the HfTiN2(110) surface (space group #123) (t_film = 6.6 Å) was studied in DFT-PBEsol, where its surface energy per unit area equals 1.5 J m⁻². Indium-site arsenic (AsIn) (next to 10 Au and 2 Ni) in Ni5Au7AgIn3 (space group #38) (1 in every 6 substituted) was studied in DFT-PBE (remark: doubtful: it includes the strain energy of another functional's geometry), where its substitution energy E_sub equals 1.0 eV. Within DFT-PBEsol, the (110) surface of zinc-blende CdS (space group F-43m) (8.3 Å film) is found to have an ionization energy of 6.0 eV. Experimentally, CdS (phase not stated) has an ionisation energy of 6.7 eV (single crystal, (110) face, 1x1 surface). A (10-10) film of molybdenum monocarbide (approximately 8 Å thick, with As on the outermost C sites) was studied in PBE+SOC, where its electronic density of states near the Fermi level (within about 0.2 eV) equals 0.719 states/eV per atom. the CdZrN2(10-10) surface (space group #166) (t_film = 5.7 Å) was studied in DFT-PBEsol, where its average nearest-neighbor distance equals 2.024 Å, its slab thickness between the outermost nuclei equals 8.004 Å and its shortest nearest-neighbor distance equals 1.921 Å. Hf2V2CN3 (space group C2/m) was studied in PET-MAD-S 1.6 (machine-learned potential) (remark: without LO-TO splitting), where its highest Γ-point phonon frequency equals 713 1/cm. Within DFT-HSE06, a sheet of 2H-WSSe (space group P63mc) (3 layers) (remark: doubtful) is found to have an electron affinity χ of 3.1 eV. the Hf3Zr2N5(010) surface (space group #71) (t_film = 4.5 Å) was studied in PET-OMAD-S (machine-learned potential), where its surface energy per unit area equals 1.5 J m⁻².